According to RPBE//r2SCAN+rVV10, the reaction O(surface) + Cl2(g) → 2 Cl(surface) + 1/2 O2(g) on SiO2(0001) (α-quartz, initially bare, Si-O-Si terminated) after O → 2 Cl substitution at 1.4 sites/nm² (1.44 nm² supercell) (remark: not checked against measurements; a rebuilt layer, which a real surface needn't reach) has an average reaction energy from zero to this coverage of 0.86 eV. At the HSE06 on r2SCAN geometries level, a Ga atom (bonded to 4 O; 3.93 Å from the defect) at an O vacancy holding one H (charge -1; as H on metal; the missing O was bonded to 2 In and 2 Zn; nearest metals Zn at 1.7 Å, Zn at 1.9 Å, In at 2.7 Å, In at 2.7 Å and Ga at 3.2 Å) in amorphous phase of InGaZnO4 (270 K/ps quench) (remark: such values missed their lab check; a learned potential made the glass; metals trap two of the electrons, and in HSE06 such forms are almost never as stable as charge +1; includes a lasting rearrangement of the glass) shows a nuclear quadrupole coupling constant C_Q of ⁷¹Ga of -24.6 MHz. According to RPBE, the Mo atom adsorbed on the (110) surface of bcc Mo (larger surface supercell with 126 sites in total, non-reconstructed) (remark: not checked against measurements) has an E_form vs. bulk of 0.99 eV. At the RPBE level, the CsCl-type RuAl(110) / 3.2 C atoms per nm² / CsCl-type RuAl(110) junction (listed from the bottom up, close-packed rows parallel) (remark: the same calculation in r2SCAN missed its lab check; an idealized interface; a lower structure may exist) shows a minimum work of separation of 3.58 J/m². According to rev-vdW-DF2//r2SCAN+rVV10, the reaction HfCl4 → HfCl3* + Cl* at a full inhibitor layer of (dimethylamino)trimethylsilane (bound by SiMe3(NMe2) → SiC5H14N* + ½ H2; 1.9 per nm²), less one molecule per cell, on Ru (0001), bare (surface cell area 1.57 nm²) (remark: not checked against measurements) has an energy of the transition state with respect to the separated reactants of -1.99 eV, an Ea from the adsorbed state of 0.68 eV, a change in transition-state energy due to the inhibitor (inhibited − uninhibited, most favorable site on each) of 0.33 eV and a ΔE_rxn (separated reactants → adsorbed products) of -2.43 eV. At the HSE06-D3//r2SCAN+rVV10 level, GaMe3 adsorbed on bare β-Si3N4(0001) (coverage 0.67 per nm², reacted: split into Ga (on N) and 3 × CH3 (on Si), 3 Ga-C bonds opened) (remark: not checked against measurements; the surface is metastable, as it has a lower form) shows a reactive adsorption energy from the gas (negative if exothermic) of -7.47 eV. At the RPBE level, S diffusion along the Σ11 (113)[1-10] symmetric tilt grain boundary in fcc Rh (remark: the same calculation in r2SCAN missed its lab check) shows a substitutional sulfur energy relative to the most stable sulfur state there of 0.08 eV, an energy difference between the substitutional S–vacancy pair on Rh sites and the most stable state of S there of 0.78 eV and an energy of the S interstitial/interstitialcy relative to the lowest-energy S configuration there of 0.00 eV. According to r2SCAN+rVV10, a free-standing (011) film of 8 cation layers cut from polar orthorhombic (Pca21) Hf0.5Zr0.5O2 (polar axis c, Hf and Zr in alternate planes, with 3 H2O taken up on each face per 37 Å² cell) (remark: not checked against measurements) has an average cation Bader charge in cation layer 7 (counted from the positive polar surface) of 2.67 e and an average cation Bader charge in cation layer 8 (counted from the positive polar surface) of 2.68 e. According to DFT-HSE06, substitutional F on the O site in freestanding SnO monolayer (remark: such sites, shapes and spins missed their lab check) has a total spin magnetisation (q = +1) of 0.0 μ_B, a nearest-neighbour F–Sn distance in charge state +1 of 2.21 Å, a net Bader charge of F in the +1 charge state of -0.83 e, a total spin magnetisation (q = 0) of 1 μ_B, a nearest-neighbour F–Sn distance in charge state 0 of 2.21 Å and a net Bader charge of F in the 0 charge state of -0.85 e. According to B2GP-PLYP-D3(BJ)//ωB97X-D3(BJ), the gas-phase dissociative ionization e⁻ + HfCl2(NEtMe) → HfCl2⁺ + NEtMe + 2 e⁻ (remark: not checked against measurements) has a thermodynamic energy threshold E_thr at 0 K of 11.65 eV. According to scalar-relativistic PBE0, a free pair of neutral helium and aluminum atoms (lowest-energy electronic solution found, vs. two non-interacting atoms) (remark: not checked against measurements) has an interaction potential at an internuclear distance of 0.6 Å of 66.24 eV, an interaction potential at an internuclear distance of 0.7 Å of 40.77 eV, an interaction potential at an internuclear distance of 0.8 Å of 25.28 eV, an interaction potential at an internuclear distance of 0.9 Å of 15.89 eV, an interaction potential at an internuclear distance of 1 Å of 10.17 eV and an interaction potential at an internuclear distance of 1.1 Å of 6.663 eV. According to harmonic transition-state theory on r2SCAN+rVV10//rev-vdW-DF2, the HCOOH + Cl → HCOO + HCl reaction with all species adsorbed on Ni(111) (remark: the same calculation in rev-vdW-DF2 missed its lab check on barriers; only an estimate, as no saddle converged) has a log10(kf/s⁻¹) at 200 °C, per site at unit coverages of 3.0, a log10(kf/s⁻¹) at 300 °C, per site at unit coverages of 4.7, a log10(kf/s⁻¹) at 400 °C, per site at unit coverages of 5.9 and a log10(k_rev/s⁻¹) at 300 °C, per site at unit coverages of 10.9.